Simulation summary

Compound, Space group, Case, Theory, Surface energy [J/m²]
Ta5TiC3 (110) surface, No. 12, "Ta-terminated, with Ta, 2 C, Ta, Ta and Ti beneath", r²SCAN, 3.21
AlGd (100) surface, No. 63, "Gd-terminated, with 2 Al beneath", r²SCAN, 1.29
ordered Mg0.75Zn0.25O (001) surface, No. 47, "terminated by half a plane of ZnO, with MgO beneath", r²SCAN, 1.64
In4PdLa (010) surface, No. 63, "terminated by half a plane of In, with In beneath", r²SCAN, 0.84
SrP7 (001) surface, No. 14, "P-terminated, with Sr beneath", r²SCAN, 0.72
ZnGeAsP, Cc, "(010) surface, ending in ZnGeAsP over ZnGeAsP", r²SCAN, 0.78
FeCu4La4BaO13 (110) surface, No. 83, "terminated by half a plane of BaFeO, with O beneath", r²SCAN, 1.15
Ni2ErB2 (310) surface, No. 15, "NiB2-terminated, with Er beneath", r²SCAN, 2.21
thiospinel Sc2MnS4 (110) surface, -, "terminated by half a plane of S, with half a plane of Sc, half a plane of S and MnScS2 beneath", r²SCAN, 0.97
Al13Ru4 (010) surface, No. 12, "terminated by 2 Ru, with half a plane of Al, 2 Al, 8 Al and Ru8Al17 beneath", r²SCAN, 1.51
MgB9N, R-3m, "(01-12) surface, ending in Mg (out of MgN) over N (out of MgN) and B", r²SCAN, 3.48
diantimony pentoxide (110) surface, No. 15, "O-terminated, with SbO beneath", r²SCAN, 1.11
Y3C2, R-3m, "(0001) surface, ending in Y over C", r²SCAN+rVV10, 0.65
AlNi2Nd2 (011) surface, No. 71, "Nd-terminated, with Ni beneath", r²SCAN, 1.09
PdBa (001) surface, No. 63, "terminated by half a plane of PdBa, with PdBa beneath", r²SCAN, 0.71
BaTeO3, P21/m, "(001) surface, ending in O over Te", r²SCAN, 0.21
Al2KBr7 (001) surface, No. 14, "Al-terminated, with Br beneath", r²SCAN+rVV10, 0.19
Sn3La5 (0001) surface, No. 193, "terminated by half a plane of La, with La3Sn3 beneath", r²SCAN, 0.76
AuPt4U (100) surface, No. 216, "terminated by half a plane of U, with 2 Pt beneath", r²SCAN, 1.72
C15 Co2Ta (110) surface, No. 227, "terminated by half a plane of Co, with TaCo beneath", r²SCAN, 2.98
C2H12F6N2O6P2U2 (-111) surface, No. 2, "H-terminated, with HF beneath", r²SCAN+rVV10, 0.47
lanthanum monogermanide (010) surface, No. 63, "La-terminated, with 2 Ge beneath", r²SCAN, 0.93
CoSb2S2O4F12 (001) surface, No. 2, "F-terminated, with F and O beneath", r²SCAN+U+rVV10, 0.11
Heusler MnNi2Ge (100) surface, -, "terminated by half a plane of Ni, with MnGe beneath", r²SCAN, 1.90
CeLaBr4 (10-1) surface, No. 10, "terminated by half a plane of Br, with half a plane of Ce, half a plane of Br and LaBr2 beneath", r²SCAN+rVV10, 0.25
Ru3LaSi2 (0001) surface, No. 191, "terminated by half a plane of Ru, with LaSi2 beneath", r²SCAN, 2.24
NiCaP2O7 (101) surface, No. 2, "O-terminated, with Ni beneath", r²SCAN+U, 0.49
In2ZrSc (102) surface, No. 123, "In2ZrSc-terminated, with In2ZrSc beneath", r²SCAN, 1.21
VMgO3 (111) surface, No. 63, "O-terminated, with O and MgV beneath", r²SCAN, 0.83
Fe5Si3, Im-3m, "(100) surface, ending in half a plane of Fe over FeSi3", r²SCAN, 2.67
RhLa2Si3 (10-10) surface, No. 191, "terminated by half a plane of La, with 2 Si beneath", r²SCAN, 1.58
GaPtAgO4 (001) surface, No. 74, "terminated by half a plane of Ga, with 2 O beneath", r²SCAN, 1.64